Calculated properties

When Zn2GeSe4 (I-42m) (temperature: 900, bands: hse06, carriers: electrons, doping: 19) is calculated with phonons at Γ and the response to a field (r2SCAN), the static permittivity, as AMSET was given it is 9.5 and the polar phonon's effective energy is 26 meV. When HZO (P-1) is calculated with r²SCAN, the volume is 11.7 Å³ per atom. When ReTeSe (F-43m) (carriers: holes, per-atom: 0.05) is calculated with r²SCAN, the superconducting temperature with 0.05 holes per atom in r2SCAN is 0.0 K, the superconducting temperature by anisotropic theory with 0.05 holes per atom in r2SCAN is 0.0 K, the electron-phonon coupling λ with 0.05 holes per atom in r2SCAN is 0.22 and the logarithmic mean energy of the phonons that couple with 0.05 holes per atom in r2SCAN is 11.4 meV. When La5Sb3 (P6_3/mcm) is calculated with r²SCAN, the shear modulus is 30 GPa and the Young's modulus is 77 GPa. When PF3·2HF (P1) is calculated with r2SCAN+rVV10, the net moment is 0.00 μB per atom. We ran r²SCAN on Ti2InN (P6_3/mmc) and found that its resistivity at 300 K is 33.7 μΩ cm. We ran r²SCAN on Cu2SiTe2Se (Cmc21) and found that its energy of formation is -0.16 eV per atom. We ran AMSET (on r2SCAN's bands) on Al32O47 (C2) (wavelength: 193, thickness: 2000, diameter: 50, bias: 3, gap: HSE06, bands: semilocal) and found that its mobility of electrons in the photodiode is 264.0 cm²/(V s) and its mobility of holes in the photodiode is 17.0 cm²/(V s).